First-principles data

formula, symmetry, case, functional, remark, result
the gas-phase abstraction AlF3 + CH3 → AlF2 + CH3F, -, -, ωB97X-D3(BJ), -, Al-F distance (reacting bond in the first reactant) 1.64 Å; Al-F Mayer bond order (reacting bond in the first reactant) 1.15; Hirshfeld charge on the Al in the first reactant 0.86 e
gaseous BCl2(NHtBu), -, name: (tert-butylamino)dichloroborane, PBE0-D3(BJ)//ωB97X-D3(BJ), not checked against measurements; the ion is at best metastable; a dipole-bound anion wouldn't show in this basis, adiabatic electron affinity -0.51 eV
C, Fd-3m, "under uniaxial strain perpendicular to (110), in-plane lattice parameters fixed", RPBE, -, true tensile stress (at 18% tensile strain) 104.5 GPa
OH-terminated amorphous SiO2 (4.1 OH nm⁻²), -, "reaction O-H* + Hf(NO3)4 → O-Hf(NO3)3* + HNO3 at a full inhibitor layer of acetic acid (bound by AcOH + OH* → C2H3O2* + H2O; 3.4 per nm²), less one molecule per cell,, lateral cell area 1.45 nm², under 10 Pa of gas", transition-state theory on rev-vdW-DF2//r²SCAN+rVV10, not checked against measurements; one patch of a glass that a learned potential made; the slab has a lower form; with estimated vibrations, "log10 of the net rate per site in s⁻¹, ignoring competing reactions (150 °C) 1.9; log10 of the net rate per site in s⁻¹, ignoring competing reactions (250 °C) 1.0; log10 of the net rate per site in s⁻¹, ignoring competing reactions (350 °C) 0.4"
4H-SiC, -, "substitutional Al on the C site (AlC), hexagonal C position in the 4H lattice, charge q = +1, 2 unpaired e⁻, free-carrier scattering omitted, defects at 1E20/cm3", r²SCAN + T-matrix and Boltzmann transport, this method missed its lab check on dopants that give free carriers; the defect's scattering is probably a little low; leaves out scattering by the defect's spin or reorientation, mean phonon-defect scattering rate from the force-constant change alone (2 THz) 0.86 ns⁻¹; mean phonon-defect scattering rate from the force-constant change alone (3 THz) 5.1 ns⁻¹; mean phonon-defect scattering rate from the force-constant change alone (4 THz) 22 ns⁻¹; mean phonon-defect scattering rate from the force-constant change alone (6 THz) 350 ns⁻¹; mean phonon-defect scattering rate from the force-constant change alone (8 THz) 230 ns⁻¹; mean phonon-defect scattering rate from the force-constant change alone (12 THz) 130 ns⁻¹
the reaction C2H5* → C2H4* + H* on Rh(111), -, -, harmonic transition-state theory on optB88-vdW//rev-vdW-DF2, the same calculation in rev-vdW-DF2 missed its lab check on barriers, "log10 of the forward rate constant in s⁻¹ (200 °C) 8.4; log10 of the forward rate constant in s⁻¹ (300 °C) 9.1; log10 of the forward rate constant in s⁻¹ (400 °C) 9.6; log10 of the backward rate constant in s⁻¹ (300 °C, per site at unit coverages) 6.2"
"(Al, Ta) co-doped rutile TiO2 with 1 Al and 1 Ta on Ti sites in 8 formula units", -, "most stable candidate in the search, -2% biaxially strained (110) layer with Cm symmetry, rutile prototype axes with b ≥ a, monodomain at 0 K with no strain relaxation", r²SCAN+rVV10 with PBEsol's Born charges and ε∞, "this method missed its lab check; for one orientation of the dopants; the cell is polar, so this may be a frozen ferroelectric's response; undoped rutile TiO2 comes out much too soft", "permittivity between fields of ±1 MV/cm (normal to the film) 103; polarization induced by 1 MV/cm (normal to the film, in the stiffer sense) 8.43 μC/cm²; energy density stored at 1 MV/cm (normal to the film, in the stiffer sense) 4.09 J/cm³"
180° domain wall on (110) in polar orthorhombic (Pca21) Hf0.5Zr0.5O2, -, "with the tetragonal pattern kept and the polar layers in register, cations ordered in planes that alternate along a", r²SCAN+rVV10, not checked against measurements, wall energy 342.6 mJ/m²; barrier for the whole wall to move one step (with oxygen staying in its cation tetrahedron) 61.4 mJ/m²; field that removes the barrier for the whole wall to move at 0 K (with oxygen staying in its cation tetrahedron) 3.6 MV/cm; change in polarization across the wall (with oxygen staying in its cation tetrahedron) 108.0 μC/cm²; expansion across the wall 1 pm
amorphous InGaZnO4 cooled from the melt at 270 K/ps, -, "In atom (with a share of the trapped electrons; neighbours O at 2.12, 2.15, 2.30 and 2.31 Å; nearest metal Zn at 2.66 Å; 1.88 Å from the defect) at an O vacancy holding one H (charge -1; as H on metal; the missing O was bonded to 2 In, 1 Ga and 1 Zn; nearest metals In at 1.9 Å, Ga at 1.9 Å, Zn at 2.0 Å, In at 2.7 Å and Ga at 3.6 Å)", LAK on r²SCAN geometries, "such values missed their lab check, which had only other elements; a learned potential made the glass; it may ionize in a larger cell; metals trap two of the electrons, and in HSE06 such forms are almost never as stable as charge +1", quadrupole coupling C_Q of ¹¹⁵In -378 MHz; field-gradient asymmetry η 0.37
bare α-Al2O3(0001), -, "surface O atom (bonded to 3 Al, and to Zr of the adsorbate; 0.1 Å below the adsorbate-free surface's top heavy atom; one of 2 alike) beside intact adsorbed ZrCp(NMe2)3, coverage 0.73 per nm²", r²SCAN ΔSCF on r²SCAN+rVV10 geometries, "its lab check passed, but had no case like this; partly dissociated, with a bond stretched by over 18%; at best metastable, as a reacted form is lower", "core-level O 1s binding energy (from the vacuum level of the adsorbate-free surface, calibrated to one measured line) 535.44 eV; core-level O 1s binding-energy shift (relative to the substrate's own line) 0.10 eV; initial-state part of the O 1s shift (relative to the substrate's own line) 0.17 eV; final-state (screening) part of the O 1s shift (relative to the substrate's own line) -0.07 eV"
"N adsorbed on clean Ni(100), coverage 4.2 nm⁻²", -, "reaction N(g) → N(surface), surface area of 0.96 nm² per cell", RPBE//r²SCAN+rVV10, r2SCAN+rVV10 missed its lab check; its electronic state is in doubt, mean reaction energy (from zero up to this coverage) -5.63 eV
"N vacancy near the Si3N4/GaN interface, polar faces of GaN", -, "Ga-face (0001) GaN/a-Si3N4 interface 1, site 5.5 Å into the Si3N4, bonded to 3 Si", TASK, one site in one model; a metastable level in HSE06; includes a wider rearrangement of the stack; the defect moves or rebonds away from this site; not converged with the cell's size; the same calculation in HSE06 missed its lab check, transition level above valence band of GaN (0/-1) 1.63 eV